Simulation summary

At the transition-state theory on rev-vdW-DF2//r2SCAN+rVV10 level, the reaction [C3H2N2]H* + MoCl5 → [C3H2N2]MoCl4* + HCl at a full inhibitor layer of imidazole (bound by imidazole → C3H3N2* + ½ H2; 6.1 per nm²) on bare W(110) slab (A = 1.48 nm², P = 10 Pa) (remark: not checked against measurements; each molecule is taken to wait as the bound ion; from a constrained structure, not a true saddle; the adsorbed precursor is ionized, so this holds only at about one per cell; with estimated vibrations) shows an Arrhenius activation energy referenced to the adsorbed state at 400 °C of 2.30 eV and a log10 of the forward rate constant from the adsorbed state (s⁻¹) at 400 °C of -5.8.
According to transition-state theory on HSE06-D3(BJ)//r2SCAN+rVV10, the reaction O-H* + Hf(NMe2)4 → O-Hf(NMe2)3* + HNMe2 (Hf(NMe2)4 = tetrakis(dimethylamido)hafnium) at a full inhibitor layer of (dimethylamino)trimethylsilane (bound by SiMe3(NMe2) + H* → SiC3H9* + C2H7N; 3.3 per nm²), less one molecule per cell, on Si0.5Ge0.5(100) with OH on each dimer's Si and H on its Ge, on alternate sides of the row (A = 1.22 nm², P = 10 Pa) (remark: not checked against measurements; from a constrained structure, not a true saddle; one random arrangement of the alloy; with estimated vibrations) has an Arrhenius activation energy referenced to the adsorbed state at 250 °C of 0.28 eV, a log10 of the forward rate constant from the adsorbed state (s⁻¹) at 250 °C of 6.0, a log10(k_rev/s⁻¹) at 250 °C of 5.8 and a log10 of the reactive sticking probability at 250 °C of -6.0.